Calculations on AlN(10-10), with one NH2 on each top Al and one H on each top N, after adsorbing 4.3 HCl per nm² (0.93 nm² cell) with r2SCAN+rVV10 yield a mean Bader charge (added Cl held by hydrogen bonds alone) of -0.74 e. With r2SCAN+rVV10, we obtain for initially clean Si(100)-p(2×2) with buckled dimers after adsorption of 6.8 Cl atoms per nm² (1.18 nm² cell) a mean Bader charge (added Cl bonded to 1 Si) of -0.76 e and a mean Cl-Si bond length (added Cl bonded to 1 Si) of 2.058 Å.